MgZnSnO4 (space group Imma) by DFT (PBE) → D_calc 5.465 g/cm³, mean NN distance 2.029 Å, unit-cell parameter a 6.149 Å, lattice parameter b 6.176 Å, c lattice constant 8.719 Å, mean interatomic distance between zinc and its 6 nearest neighbouring atoms 2.129 Å
ordered Zn0.8Cd0.2S0.2Se0.4Te0.4 (space group Cm) by DFT (PBE) → D_calc 5.169 g/cm³, mean NN distance 2.495 Å, unit-cell parameter a 13.98 Å, lattice parameter b 4.206 Å, c lattice constant 10.31 Å, lattice parameter β (conventional cell) 119.8 deg
ordered Sn0.25Si0.25Ge0.5 (space group P-4m2) by DFT (PBE) → D_calc 4.720 g/cm³, mean NN distance 2.516 Å, mean interatomic distance between silicon and its 4 nearest neighbouring atoms 2.473 Å, mean interatomic distance between tin and its 4 nearest neighbouring atoms 2.643 Å
WS2O (space group P4/mmm) by DFT (r2SCAN) → D_calc 5.267 g/cm³, mean NN distance 2.118 Å, mean interatomic distance between oxygen and its 2 nearest neighbouring atoms 1.892 Å, mean interatomic distance between sulfur and its 2 nearest neighbouring atoms 2.345 Å